Computed values

At the transition-state theory on optB88-vdW//r2SCAN+rVV10 level, the reaction Mo(PhEt)2 → C16H19Mo* + H* (by C-H scission; Mo(PhEt)2 = bis(ethylbenzene)molybdenum) at a full inhibitor layer of acetic acid (bound by AcOH → C2H3O2* + ½ H2; 7.4 per nm²) on clean (110) surface of tungsten (1.48 nm² cell, gas at 10 Pa) (remark: not checked against measurements; a structure isn't fully relaxed; from a constrained structure, not a true saddle; the final products' energy is unknown; the inhibitors move aside, over an unknown barrier; with estimated vibrations) shows a log10 of the net rate per site in s⁻¹, ignoring competing reactions (150 °C) of -51.6, a log10 of the net rate per site in s⁻¹, ignoring competing reactions (250 °C) of -42.3 and a log10 of the net rate per site in s⁻¹, ignoring competing reactions (350 °C) of -36.0.
At the ωB97X-D3(BJ) level, gaseous GeH2(SMe2)⁻ (doublet, in loosely held pieces, anion of: (dimethyl sulfide)dihydridogermanium) shows a shortest Ge-H distance of 1.616 Å and a Ge-S distance of 5.061 Å.
At the r2SCAN-D4//ωB97X-D3(BJ) level, the gas-phase dissociative ionization e⁻ + ZnCl(iPr-amd) → Zn(iPr-amd) + Cl⁺ + 2 e⁻ (iPr-amd: N,N'-diisopropylacetamidinato) (remark: not checked against measurements) shows a thermochemical threshold energy at 0 K of 17.69 eV.
At the rev-vdW-DF2//r2SCAN+rVV10 level, the reaction O-BCl2* + H2O + H2O → O-BCl(OH)* + HCl + H2O (co-reactant's ligand exchange; following O-H* + BCl3 → O-BCl2* + HCl; the grafted B is bonded to one O of the surface) on low-cristobalite SiO₂(101) with 4.9 single silanol groups per square nanometre (1.63 nm² cell) (remark: r2SCAN+rVV10 missed its lab check on barriers) shows an activation barrier (from the adsorbed state) of 0.26 eV, a transition-state energy (relative to the separated reactants) of -1.31 eV, a reverse barrier (from the adsorbed products) of 0.11 eV and an overall barrier (largest rise from any state to a later one, desorption included) of 1.10 eV.
At the LAK on r2SCAN geometries level, Si₃Ge (P-4m2) with a substitutional Al concentration of 2.5×10²⁰/cm³ (0.694% of Si lattice sites) (ordered alloy, periodic array of neutral dopants, site beside 2 Si and 2 Ge, at the undoped r2SCAN lattice, site symmetry mm2, no spin-orbit coupling) (remark: the same calculation in HSE06 missed its lab check; another form is close in energy, and other methods may prefer it) shows an optical effective mass of the holes of 0.341 m_e and a unscreened plasma energy of 1.01 eV.
At the r2SCAN+rVV10 level, tetragonal (P42/nmc) Hf₀.₅Zr₀.₅O₂:Cd with Cd at a cation-site fraction of 3.12% and compensating V_O at an O-site fraction of 1.56% (stress-free, one quasi-random Zr16Hf15CdO63 cell) shows an effective coordination number of Cd of 6.3, a mean bond length of Cd of 2.297 Å, an effective coordination number of Hf of 6.5, a mean bond length of Hf of 2.134 Å, an effective coordination number of Zr of 6.7 and a mean bond length of Zr of 2.155 Å.
At the r2SCAN+rVV10//rev-vdW-DF2 level, SiCl₂ adsorbed on the Rh(211) surface (remark: the same calculation in rev-vdW-DF2 missed its lab check on binding energies; some starts fell apart, so it may be short-lived; the slab's lower magnetic state isn't used) shows a harmonic free energy of adsorption at 10 Pa (200 °C) of -3.20 eV, a harmonic free energy of adsorption at 10 Pa (300 °C) of -2.94 eV and a harmonic free energy of adsorption at 10 Pa (400 °C) of -2.69 eV.
According to harmonic transition-state theory on rev-vdW-DF2, the reaction Co(CH3C(O)CHC(CH2)O)(acac)2* → Co(acac)2* + CH3C(O)CHC(CH2)O* on Si-terminated CoSi2(111) (acac: acetylacetonate) (remark: this method missed its lab check on barriers; no saddle, as the path falls straight to the products) has a log10 of the backward rate constant in s⁻¹ (300 °C, per site at unit coverages) of 8.5.
At the harmonic transition-state theory on r2SCAN+rVV10//rev-vdW-DF2 level, the surface reaction COH_ads → OH_ads + C_ads over Cu(111) (remark: the same calculation in rev-vdW-DF2 missed its lab check on barriers; a lower minimum than the products' lies just after the saddle) shows a log10 of the backward rate constant in s⁻¹ (300 °C, per site at unit coverages) of 1.4.
At the PBE0-D3(BJ)//ωB97X-D3(BJ) level, the gas-phase dissociative ionization e⁻ + GeMe2Br → GeMeBr + CH3⁺ + 2 e⁻ (remark: not checked against measurements) shows a thermochemical threshold energy at 0 K of 11.76 eV.
At the r2SCAN-D4//ωB97X-D3(BJ) level, the gas-phase ion-pair dissociation e⁻ + SiClI₂ → SiClI⁺ + I⁻ + e⁻ (remark: not checked against measurements) shows a thermochemical threshold energy at 0 K of 7.60 eV.
According to r2SCAN + transition-state theory with r2SCAN vibrations, V_HfV_Si in dihafnium silicide (Hf₂Si) (space group I4/mcm) (remark: this method missed its lab check on diffusion in compounds) has a log10 of the defect's own diffusion coefficient in cm²/s at 300 °C (along c) of -10.6.
According to r2SCAN molecular dynamics, one impact of a neutral 42 eV Ar atom on C(0001) (graphite) (incident along the normal, aimed at a point 0.1 Å from the middle of the widest gap between the top atoms, on a line that passes 1.32 Å from C at the top and 1.36 Å from C at the top, slab at 0 K, depths below the host's highest atom, negative above it) (remark: one trajectory, not a mean) has a distance from the projectile to its nearest atom (at 0.9 fs) of 3.43 Å, a distance from the projectile to its nearest atom (at 5.5 fs) of 2.85 Å, a distance from the projectile to its nearest atom (at 10.1 fs) of 2.30 Å, a distance from the projectile to its nearest atom (at 15.2 fs) of 1.88 Å, a distance from the projectile to its nearest atom (at 17.7 fs) of 1.79 Å and a distance from the projectile to its nearest atom (at 24.9 fs) of 1.87 Å.
According to RPBE ΔSCF on r2SCAN+rVV10 geometries, a surface Co atom (bonded to 9 Co, and to O of the adsorbate; 0.1 Å above the adsorbate-free surface's top heavy atom; one of 4 alike) beside intact adsorbed MoO2Cl2 on bare Co(0001) (coverage 1.19 per nm²) (remark: its lab check passed, but had no case like this; partly dissociated, with a bond stretched by over 18%; its calibration, in a metal, may not carry over; at best metastable, as a reacted form is lower; about the mean of a spin-split line) has a core-level Co 2p3/2 binding energy (from the Fermi level, calibrated to one measured line) of 778.12 eV.
According to HSE06 ΔSCF on r2SCAN+rVV10 geometries, a surface O atom (bonded to 2 Al, and to Si of the adsorbate; 0.2 Å above the adsorbate-free surface's top heavy atom) beside reacted Si2H6 (split into H5Si2 (on O) and H (on Al)) on clean α-Al₂O₃(0001) (coverage 0.73 per nm²) (remark: its lab check passed, but had no case like this; other products may be lower) has a core-level O 1s binding energy (from the vacuum level of the adsorbate-free surface, calibrated to one measured line) of 537.09 eV and a core-level O 1s binding-energy shift (relative to the substrate's own line) of 1.86 eV.
According to HSE06 band edges on the r2SCAN+rVV10 line-up, a zero-bias junction of FE ZrO₂(111) (Pca2_1) with W-terminated WN(0001) on both sides (6 cation planes thick, NiAs-type WN strained to fit the film, abrupt single-domain model, polarization counted from cubic fluorite) (remark: this method missed its lab check) has an electron barrier (interface that the polarization points away from) of 1.61 eV, an electron barrier (interface that the polarization points toward) of 2.22 eV, a hole barrier (interface that the polarization points away from) of 3.90 eV and a hole barrier (interface that the polarization points toward) of 3.29 eV.